Computed values

According to LDA, WPt2Ni [I4/mmm] (on the lattice of WRu2Ni) has a total magnetic moment per atom of 0.00 μB/atom. According to PBE0-1/3, NiZrF₆ [Fm3̄m, No. 225] (-0.75% (001) biaxial strain) has a total magnetic moment per atom of 0.25 μB/atom. According to r²SCAN+D3(BJ), TiVI₆ [P3̄1m, No. 162] (fixed ZrVI₆ cell) has a total magnetic moment per atom of 0.38 μB/atom. According to r²SCAN-L, VFe₃ [Pm3̄m, No. 221] (+1% [111] uniaxial strain, lateral dimensions fixed) (remark: doubtful) has a total magnetic moment per atom of 1.19 μB/atom. According to PBEsol+SOC, PrOF [P4/nmm] has a total magnetic moment per atom of 0.65 μB/atom. At the r2SCAN level, antiperovskite Er3InC [Pm-3m] (remark: not the ground state) shows a total magnetic moment per atom of 1.80 μB/atom. At the LDA level, TiCo₄Al₃ [I4/mmm, No. 139] shows a total magnetic moment per atom of 0.00 μB/atom. According to SCAN, Ta₂Ti₂MoP₅ [P6̄m2, No. 187] has a total magnetic moment per atom of 0.15 μB/atom. At the r2SCAN level, CsCl-type cobalt monosilicide (under uniaxial strain of +1% in the [001] direction) shows a total magnetic moment per atom of 0.47 μB/atom. At the HISS level, TaFe4Pd [F-43m] shows a total magnetic moment per atom of 1.71 μB/atom. According to HSE06, B2 MnPd [Pm3̄m, No. 221] (+2.4% (001) biaxial strain) (remark: not the ground state) has a total magnetic moment per atom of 2.37 μB/atom. According to HSE06, Nb₂CoIr₃ [C2/m, No. 12] has a total magnetic moment per atom of 0.20 μB/atom. According to mBEEF, AgMnO₂ [C2/m, No. 12] (-1% (100) biaxial strain) (remark: not the ground state) has a total magnetic moment per atom of 1.00 μB/atom. At the AM05 level, vanadium-gallium [Pm3̄n, No. 223] (fixed Nb₃Ga cell) shows a total magnetic moment per atom of 0.48 μB/atom. At the LDA level, AgCo₄Sn [F4̄3m, No. 216] shows a total magnetic moment per atom of 0.92 μB/atom. According to r2SCAN, Sc2TiZn6 [P6/mmm] has a total magnetic moment per atom of 0.15 μB/atom. According to PBEsol, Nb₂CrMn [Fm3̄m, No. 225] (fixed Nb₂CrRu cell) has a total magnetic moment per atom of 0.00 μB/atom. According to optPBE-vdW, OsInO₄ [P2₁/c, No. 14] has a total magnetic moment per atom of 0.13 μB/atom. According to LDA, NbReS₃Se [P3m1, No. 156] has a total magnetic moment per atom of 0.00 μB/atom. According to r²SCAN+rVV10, TiMnTe₄ [P3̄m1, No. 164] (+2.25% shear, axes [112̄0] and [0001]) has a total magnetic moment per atom of 0.52 μB/atom. At the HSE06 level, GdSiO [C2/m] (-2% uniaxial strain along [11-20]) shows a total magnetic moment per atom of 0.00 μB/atom. According to r²SCAN+rVV10, CsRbNiO₂ [Cmcm, No. 63] has a total magnetic moment per atom of 0.40 μB/atom. At the PBEsol level, ErMo₅ [P4/mmm, No. 123] shows a total magnetic moment per atom of 0.44 μB/atom. According to PBEsol+SOC, VMnIrNi [Pmmm, No. 47] (under uniaxial strain of -1% in the [100] direction) (remark: doubtful) has a total magnetic moment per atom of 0.44 μB/atom.